| Compound | System | Functional | Remark | Ionization energy [eV] |
|---|---|---|---|---|
| Y2S3 | sheet, on the lattice of Y2Se3 | vdW-DF-cx | - | 7.00 |
| SnSSe | two-dimensional crystal, on the lattice of TiSSe | HSE06 | doubtful | 5.73 |
| Pb<sub>2</sub>SSe | two-dimensional crystal, -2% uniaxial strain in its plane, at right angles to a shortest lattice vector | LDA | doubtful | 4.59 |
| Ge4S2SeTe | sheet | PBE | - | 4.55 |
| W<sub>2</sub>S<sub>3</sub>Se | two-dimensional crystal | PBE0@PBE | doubtful | 5.88 |
| SnZnSe<sub>2</sub> | two-dimensional crystal | PBE | doubtful | 6.18 |
| CrPSe<sub>4</sub> | two-dimensional crystal | rSCAN | - | 5.69 |
| Zr3SnS8 | sheet | HSE06 | - | 7.19 |
| Ga<sub>2</sub>SeS | two-dimensional crystal | HSE06@PBE | doubtful | 6.39 |
| CoNbS4 | sheet, +1.5% uniaxial strain along a shortest lattice vector | PBE | - | 5.30 |
| BiSbSeTe2 | sheet | HSE06@PBE | doubtful | 5.84 |
| MgP<sub>2</sub>SnS<sub>6</sub> | two-dimensional crystal, +0.8% biaxial strain in its plane | HSE06@PBE | - | 6.19 |
| SnAsSe<sub>3</sub> | two-dimensional crystal, +4.8% uniaxial strain in its plane, at right angles to a shortest lattice vector, other dimensions held | HSE03 | - | 5.63 |
| SnS2 | sheet | PBE+SOC | - | 6.04 |
| InGaSe<sub>2</sub> | two-dimensional crystal, +1.5% biaxial strain in its plane | rev-vdW-DF2 | doubtful | 6.08 |
| Al<sub>3</sub>In<sub>2</sub>GaSe<sub>6</sub>Te<sub>3</sub> | two-dimensional crystal | HSE06 | doubtful | 5.86 |
| ZrTiSeS<sub>3</sub>O<sub>2</sub> | two-dimensional crystal | HSE06 | doubtful | 5.76 |
| PbFI | two-dimensional crystal, -1.5% biaxial strain in its plane | PBE | - | 6.48 |
| GeBiSbTe4 | sheet | r2SCAN | doubtful | 5.22 |
| Hf<sub>2</sub>TiSe<sub>6</sub> | two-dimensional crystal, +2% uniaxial strain in its plane, at right angles to a shortest lattice vector | r2SCAN | - | 5.53 |
| CdGeCl<sub>6</sub> | two-dimensional crystal | PBEsol | - | 7.66 |
| MnClI | sheet | PBEsol | not the ground state; doubtful | 5.35 |
| LaLuGeI<sub>2</sub> | two-dimensional crystal, -1.2% biaxial strain in its plane | HSE06@PBE | doubtful | 4.55 |
| WMoSe3Te | sheet, +0.75% uniaxial strain in its plane, at right angles to a shortest lattice vector | HSE06@PBE | doubtful | 5.42 |